Calculated properties

## InGaZnO4 (space group P2/m, monoclinic), Mg_Zn-v_Zn pair, Ga and Zn ordered in rows, charge -1, spin 1/2, about C1 symmetry, nucleus: In with 6 O at 2.09 to 2.24 Å, 4.73 Å from the atom with the most spin
DD-PBE0 on HSE06 geometries results
remark: this charge is never the stable one
quadrupole coupling eQVzz/h of ¹¹⁵In: -204 MHz
net spin on the atom (in its Voronoi cell): 0.000 electrons

## bixbyite In2O3 (space group Ia-3, cubic), v_O center, charge +1, spin 1/2, about C1 symmetry, nucleus: In with 6 O at 2.13 to 2.22 Å, 6.74 Å from the atom with the most spin
DD-PBE0 on HSE06 geometries results
remark: probably depends on the cell's size
quadrupole coupling eQVzz/h of ¹¹⁵In: -118 MHz
net spin on the atom (in its Voronoi cell): 0.008 electrons